First-principles data

Ag atom dissolved interstitially in amorphous Al2O3, charge -1, mean over cells' lowest sites / r2SCAN (remark: a learned potential made the glass) / Bader charge of Ag: -0.62 e / net spin moment: 0.0 μB
Ag_Pd in a-Pd80Si20, mean over sites / r2SCAN (remark: a learned potential made the glass) / Bader charge of Ag: 0.08 e / Bader volume of Ag: 15.3 Å³ / magnetic moment of Ag: 0 μB / distance from Ag to its nearest atom: 2.61 Å
one Ag interstitial in phosphorus-doped silica glass with one P per eight Si, charge +1, mean over cells' lowest sites / r2SCAN (remark: the glass is a bond-switching model) / Bader charge of Ag: 0.77 e / net spin moment: 0.0 μB
an extra Ag atom in borosilicate glass with four B to 15 Si, charge +1, mean over cells / r2SCAN (remark: the glass is a bond-switching model) / Bader charge of Ag (at the transition state of migration): 0.75 e / net spin moment (at the transition state of migration): 0.0 μB / distance from Ag to its nearest atom (at the transition state of migration): 2.27 Å / strain energy of the glass (at the transition state of migration): 0.44 eV